First-principles data

polar Pca2₁ phase of Hf₀.₅Zr₀.₅O₂ with 12.5 cat.% Y and 6.25 cat.% Mo, zero external stress, one Hf₁₃Zr₁₃Y₄Mo₂O₆₄ SQS supercell, one domain, index 1 for the long axis and 3 for the polar axis, pointing along P relative to fluorite; DFT-LDA (remark: not checked against measurements); elastic constant C11: 350 GPa; elastic constant C22: 365 GPa; elastic constant C33: 357 GPa; elastic constant C23: 125 GPa; elastic constant C13: 114 GPa; elastic constant C12: 141 GPa
SiClCH3 adsorbed on Co/Si-terminated CoSi2(110); RPBE//rev-vdW-DF2 (remark: the same calculation in rev-vdW-DF2 missed its lab check); formation energy (against CH4(g), SiH4(g), HCl(g) and H2(g)): -0.60 eV
ceria (CeO2) (Fm-3m), Ir on Ce's site, with the pure elements as reservoirs; r²SCAN with HSE06 band edges (remark: not checked against measurements); formation energy with Fermi level in mid gap: 10.90 eV; most stable charge with Fermi level in mid gap: 1 e
amorphous In-Ga-Zn-O (In:Ga:Zn = 2:1:2), Zn atom (bonded to 4 O at 1.92 to 2.13 Å), quenched, defect-free, sample ID 7; HSE06 on r²SCAN geometries (remark: such values missed their lab check; a learned potential made the glass); quadrupole coupling C_Q of ⁶⁷Zn: 27.3 MHz
intermediate formed when ZrF₄ undergoes gas-phase ligand exchange with TiCl₄ to yield ZrClF₃ and TiCl₃F, spin singlet, original and newly formed bonds coexisting; ωB97X-D3(BJ); entropy at 298 K and 1 bar relative to the separated reactants: -156.4 J/(mol K); Zr-Cl distance (additional bond between the two reactants): 2.82 Å; Zr-Cl Mayer bond order (additional bond between the two reactants): 0.26; total Hirshfeld charge on the first reactant's atoms: -0.18 e
hydroxylated α-Al2O3(1-102), with 4.1 terminal OH and 4.1 bridging OH per nm², band of the rock of CH3 bonded to Si (mixed with the antisymmetric Si-C stretch of CH3 bonded to Si; the 3rd highest in wavenumber of 3 such; 2 modes per cell) at the reacting site after the step O-H* + SiMe3(NMe2) → O-SiMe3* + HNMe2, 1.2 nm² cell; rev-vdW-DF2 (remark: such values missed their lab check in r2SCAN+rVV10; the product may have lower forms); harmonic wavenumber (intensity-weighted mean): 659 cm-1
the gas-phase protolysis Ru(Me-amd)2(CO)2 + HN(CH3)2 → Ru(N(CH3)2)(Me-amd)(CO)2 + HMe-amd, HMe-amd: N,N'-dimethylacetamidine, Me-amd: N,N'-dimethylacetamidinate; ωB97M-V//ωB97X-D3(BJ) (ωB97X-V for some structures) (remark: this method missed its lab check on transition metals' reaction enthalpies); reaction enthalpy at 298 K: 116.3 kJ/mol; Gibbs energy of reaction at 100 °C and 1 bar: 108.5 kJ/mol; Gibbs energy of reaction at 200 °C and 1 bar: 104.8 kJ/mol; Gibbs energy of reaction at 300 °C and 1 bar: 100.9 kJ/mol; Gibbs energy of reaction at 400 °C and 1 bar: 96.6 kJ/mol
wurtzite BeO (P6₃mc), cerium-on-beryllium substitution; G0W0 from r²SCAN + r²SCAN relaxation energies (remark: less sure for a partly filled d or f shell; an unsure finite-size correction; the host's gap may be too narrow; not converged with the cell's size; not checked against measurements); transition level above valence band (+2/+1): 3.49 eV
gas-phase reaction Si(OCH3)3(CH2CH2CH3) + Si(OH)(OSiH3)3 → Si(OH)(OCH3)2(CH2CH2CH3) + Si(OCH3)(OSiH3)3, second reactant: a molecular model of a lone silanol; surface modeled: silica; PBE0-D3(BJ)//ωB97X-D3(BJ) (remark: not checked against measurements; one step's saddle wasn't found in DFT); transition-state enthalpy at 298 K (relative to the separated reactants, singlet path, step 1 of 2): 54.7 kJ/mol
indium zinc oxide (amorphous, 1 In per 3 Zn), Zn atom (with a share of the trapped electrons; neighbours O at 1.96 and 1.98 Å; nearest metal Zn at 2.53 Å; 1.5 Å from the defect) at an O vacancy (charge 0; the missing O was bonded to 4 Zn; nearest metals Zn at 1.2 Å, Zn at 1.5 Å, Zn at 2.6 Å, Zn at 3.0 Å and Zn at 3.0 Å); r2SCAN meta-GGA (remark: a learned potential made the glass; it may ionize in a larger cell; includes a lasting rearrangement of the glass); gain of s electrons in the atom's sphere (relative to the same atom without the defect): 0.13
monoclinic HfO2 (P21/c), Ca on Hf's site next to interstitial Cu, charge -3; r2SCAN meta-GGA; Bader charge of O (one atom 1.7 Å from the defect's centre): -1.29 e; Bader charge of O (one atom 1.8 Å from the defect's centre): -1.27 e; Bader charge of O (one atom 2.5 Å from the defect's centre): -1.29 e; Bader charge of O (one atom 2.7 Å from the defect's centre): -1.36 e; Bader charge of O (one atom 2.9 Å from the defect's centre): -1.36 e; Bader charge of O (one atom 3.0 Å from the defect's centre): -1.37 e
clean In₀.₅Ga₀.₅As(110) surface, I atom (in H2ISi; bonded to Si) of reacted SiH2I2 (split into H2ISi (on As) and I (on In)), adsorbate coverage of 0.69 per nm²; HSE06 ΔSCF on r²SCAN+rVV10 geometries (remark: its lab check passed, but had no case like this; the alloy is an ordered stand-in; other products may be lower); core-level I 3d5/2 binding energy (from the vacuum level of the adsorbate-free surface, calibrated to one measured line): 625.29 eV
Ge3≡Ge• dangling bond near the GeO₂/Ge(001) interface, 1.5 Å into the Ge from interface 2, total charge 0, reaction: Ge-H + H2O → Ge-OH + H2; HISS (remark: one path at one site in one model; the products have a lower arrangement; not checked against measurements); energy of the final state relative to the neutral passivated site alone and H2O in the gas: 0.42 eV
Zn₀.₆₇Mg₀.₃₃O (wurtzite), Ga content 4.17% of cation sites, compensating cation vacancies 2.08% of cation sites, fully relaxed, one Zn₂₉Mg₁₆Ga₂O₄₈ SQS, uniform switching through the layered hexagonal (P6_3/mmc) structure; r²SCAN+rVV10; volume per cation site (at the transition state): 22.49 Å³; c/a ratio (at the transition state): 1.348; computed band gap (at the transition state): 2.01 eV
Si₂CN₄ (Aea2), platinum-on-carbon substitution; r²SCAN with HSE06 band edges (remark: such peaks were too low in GaN); emission peak if radiative (hole capture at charge -1): 1.86 eV
amorphous In-Ga-Zn-O (In:Ga:Zn = 1:4:1), O atom (bonded to 2 In and 1 Ga at 1.83 to 2.15 Å), quenched, defect-free, sample ID 8; HSE06 on r²SCAN geometries (remark: such values missed their lab check; a learned potential made the glass); quadrupole coupling C_Q of ¹⁷O: 5.06 MHz